Computed values

r2SCAN+DMFT at 600 K with a fixed double counting, paramagnetic predicts that 2H-VSe2 [P63/mmc] (double counting: fixed, bands: r2scan, kelvin: 600) has a max. long-lived local moment mz (DMFT, PM phase) of 0.59 μB and a largest equal-time local moment along one axis in DMFT of 1.84 μB.

r2SCAN+DMFT at 600 K, paramagnetic predicts that CrNbVO6 [P-421m] (double counting: following, bands: r2scan, kelvin: 600) has a max. long-lived local moment mz (DMFT, PM phase) of 2.90 μB.

PBEsol+DMFT at 600 K, paramagnetic gives CoAlBO4 [Pnma] (double counting: following, bands: pbesol, kelvin: 600) a max. long-lived local moment mz (DMFT, PM phase) of 2.89 μB and a largest equal-time local moment along one axis in DMFT of 2.91 μB.

PBEsol+DMFT at 600 K, paramagnetic gives VSi(BO3)2 [R-3] (double counting: following, bands: pbesol, kelvin: 600) a max. long-lived local moment mz (DMFT, PM phase) of 2.97 μB and a largest equal-time local moment along one axis in DMFT of 3.03 μB.